With hybrid DFT (HSE06), we obtain for NaTl (sodium thallide) (space group P63/mmc, hexagonal) (r2SCAN structure) a ballistic conductance per area (across the (0001) plane) of 0.0535 ×10¹⁵ S/m², a ballistic conductance per area (across the (10-10) plane) of 0.166 ×10¹⁵ S/m², a ballistic conductance per area (across the (11-20) plane) of 0.172 ×10¹⁵ S/m² and a ballistic conductance per area (across the (10-11) plane) of 0.154 ×10¹⁵ S/m².
Calculations on TaRuP (space group Pnma) (r2SCAN structure, axes b < a < c) with LAK yield a ballistic conductance per area (across the (111) plane) of 0.196 ×10¹⁵ S/m².
With DFT (PBEsol), we obtain for Sc4NCl6 (space group Pbam, orthorhombic) (r2SCAN structure, axes c < a < b) a ballistic conductance per area (across the (111) plane) of 0.256 ×10¹⁵ S/m².
With DFT (PBEsol), we obtain for Pd3NaSi2 (space group Imm2, orthorhombic) (r2SCAN structure, axes c < a < b) a ballistic conductance per area (across the (111) plane) of 0.276 ×10¹⁵ S/m².
Calculations on ScPtZn (space group Cmcm) (r2SCAN structure, axes a < c < b) with DFT (r2SCAN) yield a ballistic conductance per area (across the (111) plane) of 0.611 ×10¹⁵ S/m².
Calculations on In2Mg5 (space group Ibam, orthorhombic) (r2SCAN structure, axes c < a < b) with DFT (PBEsol) yield a ballistic conductance per area (across the (111) plane) of 0.500 ×10¹⁵ S/m².
With hybrid DFT (HSE06), we obtain for Pd5La3Si (space group Imma, orthorhombic) (r2SCAN structure, axes a < c < b) a ballistic conductance per area (across the (111) plane) of 0.252 ×10¹⁵ S/m².
With DFT (r2SCAN), we obtain for IrV2B2 (space group Pnnm, orthorhombic) (r2SCAN structure, axes c < a < b) a ballistic conductance per area (across the (001) plane) of 0.671 ×10¹⁵ S/m², a ballistic conductance per area (across the (100) plane) of 0.436 ×10¹⁵ S/m², a ballistic conductance per area (across the (010) plane) of 0.528 ×10¹⁵ S/m², a ballistic conductance per area (across the (110) plane) of 0.458 ×10¹⁵ S/m², a ballistic conductance per area (across the (101) plane) of 0.639 ×10¹⁵ S/m² and a ballistic conductance per area (across the (011) plane) of 0.663 ×10¹⁵ S/m².
With DFT (r2SCAN), we obtain for Cs (space group Im-3m) (r2SCAN structure) a ballistic conductance per area (across the (001) plane) of 0.242 ×10¹⁵ S/m², a ballistic conductance per area (across the (110) plane) of 0.236 ×10¹⁵ S/m² and a ballistic conductance per area (across the (111) plane) of 0.242 ×10¹⁵ S/m².
With r2SCAN with spin–orbit coupling, we obtain for PdIn (space group Pm-3m) (r2SCAN structure) a ballistic conductance per area (across the (001) plane) of 0.832 ×10¹⁵ S/m², a ballistic conductance per area (across the (110) plane) of 0.816 ×10¹⁵ S/m² and a ballistic conductance per area (across the (111) plane) of 0.846 ×10¹⁵ S/m².
Calculations on RhLaSi3 (space group I4mm, tetragonal) (r2SCAN structure) with LAK yield a ballistic conductance per area (across the (001) plane) of 0.397 ×10¹⁵ S/m², a ballistic conductance per area (across the (100) plane) of 0.432 ×10¹⁵ S/m², a ballistic conductance per area (across the (110) plane) of 0.448 ×10¹⁵ S/m², a ballistic conductance per area (across the (101) plane) of 0.444 ×10¹⁵ S/m² and a ballistic conductance per area (across the (111) plane) of 0.448 ×10¹⁵ S/m².
Calculations on hexagonal rhenium diboride (r2SCAN structure) with DFT (r2SCAN) yield a ballistic conductance per area (across the (0001) plane) of 0.895 ×10¹⁵ S/m², a ballistic conductance per area (across the (10-10) plane) of 0.463 ×10¹⁵ S/m², a ballistic conductance per area (across the (11-20) plane) of 0.455 ×10¹⁵ S/m² and a ballistic conductance per area (across the (10-11) plane) of 0.577 ×10¹⁵ S/m².
With LAK, we obtain for rock-salt zirconium carbide (space group Fm-3m, cubic) (r2SCAN structure) a ballistic conductance per area (across the (001) plane) of 0.218 ×10¹⁵ S/m², a ballistic conductance per area (across the (110) plane) of 0.230 ×10¹⁵ S/m² and a ballistic conductance per area (across the (111) plane) of 0.241 ×10¹⁵ S/m².
Calculations on Ca3Tl5 (space group Cmcm) (r2SCAN structure, axes b < a < c) with DFT (r2SCAN) yield a ballistic conductance per area (across the (111) plane) of 0.285 ×10¹⁵ S/m².
Calculations on Au3Rb2 (space group Immm, orthorhombic) (r2SCAN structure, axes a < b < c) with LAK yield a ballistic conductance per area (across the (001) plane) of 0.104 ×10¹⁵ S/m², a ballistic conductance per area (across the (100) plane) of 0.251 ×10¹⁵ S/m², a ballistic conductance per area (across the (010) plane) of 0.259 ×10¹⁵ S/m², a ballistic conductance per area (across the (110) plane) of 0.301 ×10¹⁵ S/m², a ballistic conductance per area (across the (101) plane) of 0.243 ×10¹⁵ S/m² and a ballistic conductance per area (across the (011) plane) of 0.245 ×10¹⁵ S/m².
Calculations on Ni2B (dinickel boride) (space group I4/mcm, tetragonal) with TASK (remark: not checked against measurements) yield a ballistic conductance per area (across the (001) plane) of 1.10 ×10¹⁵ S/m², a ballistic conductance per area (across the (100) plane) of 0.824 ×10¹⁵ S/m², a ballistic conductance per area (across the (110) plane) of 0.886 ×10¹⁵ S/m², a ballistic conductance per area (across the (101) plane) of 1.04 ×10¹⁵ S/m², a ballistic conductance per area (across the (111) plane) of 1.02 ×10¹⁵ S/m² and a ballistic conductance per area (mean over all planes) of 0.973 ×10¹⁵ S/m².
With DFT (PBEsol), we obtain for CaRh6As4 (space group P-6m2) (r2SCAN structure) a ballistic conductance per area (across the (0001) plane) of 0.402 ×10¹⁵ S/m², a ballistic conductance per area (across the (10-10) plane) of 0.386 ×10¹⁵ S/m², a ballistic conductance per area (across the (11-20) plane) of 0.396 ×10¹⁵ S/m² and a ballistic conductance per area (across the (10-11) plane) of 0.391 ×10¹⁵ S/m².
With LAK, we obtain for C15 YIr2 (space group Fd-3m) (r2SCAN structure) a ballistic conductance per area (across the (001) plane) of 0.309 ×10¹⁵ S/m², a ballistic conductance per area (across the (110) plane) of 0.292 ×10¹⁵ S/m² and a ballistic conductance per area (across the (111) plane) of 0.294 ×10¹⁵ S/m².
With LAK, we obtain for Nb2C (diniobium carbide) (space group P-3m1, trigonal) (r2SCAN structure) (remark: the lattice has imaginary phonons at 295 K in one or more functionals) a ballistic conductance per area (across the (0001) plane) of 0.334 ×10¹⁵ S/m², a ballistic conductance per area (across the (10-10) plane) of 0.304 ×10¹⁵ S/m², a ballistic conductance per area (across the (11-20) plane) of 0.301 ×10¹⁵ S/m² and a ballistic conductance per area (across the (10-11) plane) of 0.319 ×10¹⁵ S/m².
Calculations on Ni7Y3B2 (space group P63/mmc, hexagonal) (r2SCAN structure) with LAK yield a ballistic conductance per area (across the (0001) plane) of 0.431 ×10¹⁵ S/m², a ballistic conductance per area (across the (10-10) plane) of 0.351 ×10¹⁵ S/m², a ballistic conductance per area (across the (11-20) plane) of 0.356 ×10¹⁵ S/m² and a ballistic conductance per area (across the (10-11) plane) of 0.372 ×10¹⁵ S/m².
With r2SCAN with spin–orbit coupling, we obtain for Cu2CaGe2 (space group I4/mmm, tetragonal) (remark: not checked against measurements) a ballistic conductance per area (across the (001) plane) of 0.689 ×10¹⁵ S/m², a ballistic conductance per area (across the (100) plane) of 0.540 ×10¹⁵ S/m², a ballistic conductance per area (across the (110) plane) of 0.540 ×10¹⁵ S/m², a ballistic conductance per area (across the (101) plane) of 0.572 ×10¹⁵ S/m², a ballistic conductance per area (across the (111) plane) of 0.554 ×10¹⁵ S/m² and a ballistic conductance per area (mean over all planes) of 0.598 ×10¹⁵ S/m².
Calculations on V2GaC (space group P63/mmc) with TASK (remark: not checked against measurements) yield a ballistic conductance per area (across the (0001) plane) of 0.447 ×10¹⁵ S/m², a ballistic conductance per area (across the (10-10) plane) of 0.700 ×10¹⁵ S/m², a ballistic conductance per area (across the (11-20) plane) of 0.697 ×10¹⁵ S/m², a ballistic conductance per area (across the (10-11) plane) of 0.698 ×10¹⁵ S/m² and a ballistic conductance per area (mean over all planes) of 0.638 ×10¹⁵ S/m².
With hybrid DFT (HSE06), we obtain for YPd2Si (space group Pnma) (r2SCAN structure, axes c < b < a) a ballistic conductance per area (across the (001) plane) of 0.162 ×10¹⁵ S/m², a ballistic conductance per area (across the (100) plane) of 0.219 ×10¹⁵ S/m², a ballistic conductance per area (across the (010) plane) of 0.325 ×10¹⁵ S/m², a ballistic conductance per area (across the (110) plane) of 0.269 ×10¹⁵ S/m², a ballistic conductance per area (across the (101) plane) of 0.198 ×10¹⁵ S/m² and a ballistic conductance per area (across the (011) plane) of 0.239 ×10¹⁵ S/m².
Calculations on ZrGe2 (zirconium digermanide) (space group Cmcm, orthorhombic) (r2SCAN structure, axes c < a < b) with DFT (r2SCAN) yield a ballistic conductance per area (across the (001) plane) of 0.368 ×10¹⁵ S/m², a ballistic conductance per area (across the (100) plane) of 0.344 ×10¹⁵ S/m², a ballistic conductance per area (across the (010) plane) of 0.172 ×10¹⁵ S/m², a ballistic conductance per area (across the (110) plane) of 0.337 ×10¹⁵ S/m², a ballistic conductance per area (across the (101) plane) of 0.339 ×10¹⁵ S/m² and a ballistic conductance per area (across the (011) plane) of 0.361 ×10¹⁵ S/m².
With DFT (PBEsol), we obtain for Ga2Ni3Y (space group P6/mmm, hexagonal) (r2SCAN structure) a ballistic conductance per area (across the (0001) plane) of 0.858 ×10¹⁵ S/m², a ballistic conductance per area (across the (10-10) plane) of 0.268 ×10¹⁵ S/m², a ballistic conductance per area (across the (11-20) plane) of 0.265 ×10¹⁵ S/m² and a ballistic conductance per area (across the (10-11) plane) of 0.778 ×10¹⁵ S/m².
With LAK, we obtain for In2IrBa (space group Cmcm, orthorhombic) (r2SCAN structure, axes a < c < b) a ballistic conductance per area (across the (111) plane) of 0.386 ×10¹⁵ S/m².
Calculations on GaCu2Sr (space group R-3m, rhombohedral) with RPBE (remark: not checked against measurements) yield a ballistic conductance per area (across the (0001) plane) of 0.289 ×10¹⁵ S/m², a ballistic conductance per area (across the (10-10) plane) of 0.744 ×10¹⁵ S/m², a ballistic conductance per area (across the (11-20) plane) of 0.727 ×10¹⁵ S/m², a ballistic conductance per area (across the (10-11) plane) of 0.731 ×10¹⁵ S/m² and a ballistic conductance per area (mean over all planes) of 0.625 ×10¹⁵ S/m².
With LAK, we obtain for GaNiY (space group Pnma, orthorhombic) (r2SCAN structure, axes b < a < c) a ballistic conductance per area (across the (111) plane) of 0.505 ×10¹⁵ S/m².
With r2SCAN with spin–orbit coupling, we obtain for Zn5Ca (space group P6/mmm, hexagonal) (remark: not checked against measurements) a ballistic conductance per area (across the (0001) plane) of 0.569 ×10¹⁵ S/m², a ballistic conductance per area (across the (10-10) plane) of 0.560 ×10¹⁵ S/m², a ballistic conductance per area (across the (11-20) plane) of 0.589 ×10¹⁵ S/m², a ballistic conductance per area (across the (10-11) plane) of 0.653 ×10¹⁵ S/m² and a ballistic conductance per area (mean over all planes) of 0.624 ×10¹⁵ S/m².
Calculations on D03 Mg3La (r2SCAN structure) with DFT (PBEsol) yield a ballistic conductance per area (across the (001) plane) of 0.436 ×10¹⁵ S/m², a ballistic conductance per area (across the (110) plane) of 0.448 ×10¹⁵ S/m² and a ballistic conductance per area (across the (111) plane) of 0.447 ×10¹⁵ S/m².
Calculations on AuTe2Cl (space group Cmcm, orthorhombic) (r2SCAN structure, axes a < c < b) with r2SCAN with spin–orbit coupling (remark: without dispersion, so weakly bound layers or chains may lie too far apart; its Fermi surface is small, so slight doping could change this greatly) yield a ballistic conductance per area (across the (001) plane) of 0.0442 ×10¹⁵ S/m², a ballistic conductance per area (across the (100) plane) of 0.0543 ×10¹⁵ S/m², a ballistic conductance per area (across the (010) plane) of 0.00702 ×10¹⁵ S/m², a ballistic conductance per area (across the (110) plane) of 0.0515 ×10¹⁵ S/m², a ballistic conductance per area (across the (101) plane) of 0.0555 ×10¹⁵ S/m² and a ballistic conductance per area (across the (011) plane) of 0.0363 ×10¹⁵ S/m².
Calculations on Ga2Y (space group P6/mmm, hexagonal) (r2SCAN structure) with DFT (r2SCAN) (remark: the lattice has imaginary phonons at 295 K in one or more functionals) yield a ballistic conductance per area (across the (0001) plane) of 0.402 ×10¹⁵ S/m², a ballistic conductance per area (across the (10-10) plane) of 0.496 ×10¹⁵ S/m², a ballistic conductance per area (across the (11-20) plane) of 0.495 ×10¹⁵ S/m² and a ballistic conductance per area (across the (10-11) plane) of 0.478 ×10¹⁵ S/m².